DFT results

A neutral Sn_In center in monoclinic Y3RhPd2In2Sn in No. 8 (27-atom supercell) was studied in DFT-PBEsol, where its density of states within about 0.4 eV of the Fermi level equals 0.614 states/eV per atom.

A (11-20)-oriented surface of rhombohedral Ti2Nb2C3N in No. 166 (4.6 Å thick) was studied in DFT (r2SCAN), where its work function equals 3.83 eV.

Within DFT (r2SCAN), a (100)-oriented surface of orthorhombic Ga2BiSbO8 in No. 65 (9.7 Å thick) is found to have a mean distance to the nearest neighbour of 1.949 Å, a distance between the film's outermost nuclei of 9.009 Å and a shortest distance between two atoms of 1.881 Å.

Within hybrid DFT (HSE06), a neutral V_P center in skutterudite RhP3 (32-atom simulation cell, Rh-rich chemical potentials) (remark: doubtful: it includes the strain energy of another functional's geometry) is found to have a formation energy of 3.02 eV.

Within r2SCAN+D3(BJ), monoclinic TaMoSe3Te in No. 8 is found to have a lattice constant a of 13.42 Å, a lattice constant b of 3.437 Å, a lattice constant c of 11.85 Å, a density of 7.823 g/cm³, a mean distance to the nearest neighbour of 2.578 Å and a β of the conventional cell of 94.88 °.

A neutral Se_W center in hexagonal WMoSe3Te in No. 187 (48-atom supercell) was studied in DD-RSH-CAM, where its theoretical widest gap near the Fermi level equals 0.370 eV.

Within optPBE-vdW, Ag substituting for Au in BaAu4Bi in F-43m (1 in 16) is found to have a density of states within about 0.4 eV of the Fermi level of 0.336 states/eV per atom.

Within hybrid DFT (HSE06), a (010)-oriented surface of orthorhombic AgCu5 in No. 38 (6.6 Å thick) is found to have a density of states within about 0.2 eV of the Fermi level of 0.209 states/eV per atom.

Within hybrid DFT (HSE06), a (010)-oriented surface of orthorhombic Zr2Co2Al in No. 71 (10.4 Å thick) is found to have a work function of 3.94 eV.

Within DFT (r2SCAN), a neutral Ag vacancy in Sc2PdAg in P4/mmm (32-atom cell, from the pure elements) is found to have a formation energy of 1.32 eV.

Within CAM-B3LYP, a N_S center in rhombohedral Na3VO3S in No. 161 (site fraction 1/4) is found to have a net spin moment of the cell of 1 μB.

Within PET-OMat-S (machine-learned potential), orthorhombic NbCu2 in No. 71 (remark: doubtful: it relaxed to a cell whose proportions differ from the given one's by over 8%) is found to have a volume of 14.0 Å³ per atom.

Mo2PtC in P-3m1 was studied in r2SCAN+SOC, where its formation energy equals -0.17 eV per atom.

Within BLYP, a (110)-oriented surface of tetragonal Nb5Se4 in No. 87 (13.9 Å thick) (remark: doubtful: it includes the strain energy of another functional's geometry) is found to have a surface energy of 0.18 J/m².

Mo substituting for Ti (site 1 of 2) in HfTi2VN4 in P4mm (1 in 8) was studied in MACE-MPA-0 (machine-learned potential), where its substitution energy equals 2.86 eV.

The (001) surface of MgRuO4 in P21/c (5.0 Å film) was studied in DFT-PBEsol, where its ionization potential equals 5.48 eV.

A (100)-oriented surface of tetragonal CaAuAl in No. 129 (19.3 Å thick) was studied in WC (remark: doubtful: it includes the strain energy of another functional's geometry), where its surface energy equals 1.00 J/m².

Within DFT (r2SCAN), a (010)-oriented surface of monoclinic InAl2As3 in No. 9 (12.3 Å thick) is found to have a surface energy of 0.72 J/m².

Within hybrid DFT (HSE06), a (10-10)-oriented surface of hexagonal WNi2 in No. 191 (14.0 Å thick) is found to have a density of states within about 0.2 eV of the Fermi level of 0.627 states/eV per atom.

Within r2SCAN+SOC, tetragonal TaRh2Zn in No. 139 is found to have a density of states within about 0.4 eV of the Fermi level of 0.313 states/eV per atom.

F substituting for O (site 7 of 8) in CaLa3Ti4O12 in Pm (1 in 24) was studied in hybrid DFT (HSE06) (remark: doubtful: the cells may differ in a second way, such as a distortion that only some of them made, so their differences needn't come from the stated change), where its substitution energy equals 1.07 eV.

Within DFT (r2SCAN), a (110)-oriented surface of wolframite-type MgMoO4 (7.2 Å thick) is found to have an electron affinity of 4.39 eV.

A Ca_Mg center in tetragonal MgLa2Cu4Si3 in No. 115 (site fraction 1/4) was studied in r2SCAN+SOC, where its density of states within about 0.4 eV of the Fermi level equals 0.419 states/eV per atom.

A neutral Nb_V center in tetragonal Ta4Nb3V in No. 123 (32-atom supercell) was studied in DFT (r2SCAN), where its density of states within about 0.4 eV of the Fermi level equals 1.357 states/eV per atom.